r2SCAN+rVV10 predicts that an isolated slab of 10 cation layers cut parallel to the (010) plane of β-Ga2O3 (space group C2/m) (indexed on a 12.2 × 3.0 × 5.8 Å cell, in-plane lattice relaxed, with areas as cut, bare) (remark: not checked against measurements) has a separation of cation layers 1 and 2 (layer 1 outermost, mean of the two faces) of 1.755 Å, a separation of cation layers 2 and 3 (layer 1 outermost, mean of the two faces) of 1.483 Å, a separation of cation layers 3 and 4 (layer 1 outermost, mean of the two faces) of 1.563 Å, a separation of cation layers 4 and 5 (layer 1 outermost, mean of the two faces) of 1.512 Å and a separation of cation layers 5 and 6 (layer 1 outermost, mean of the two faces) of 1.545 Å.
r2SCAN+rVV10 predicts that a free-standing (-111) slab of monoclinic (P21/c) HfO2 with 3 cation layers (with 4 H2O taken up on each face per 44 Å² cell) (remark: not checked against measurements) has a separation of cation layers 1 and 2 (layer 1 outermost, mean of the two faces) of 3.129 Å.